| compound | space group | functional | mean first-shell distance at the Ti site [Å] |
|---|---|---|---|
| titanium aluminide | Cm, #8 | r2SCAN | 2.899 |
| Ti<sub>4</sub>C<sub>3</sub> | C2/m, #12 | r2SCAN | 2.145 |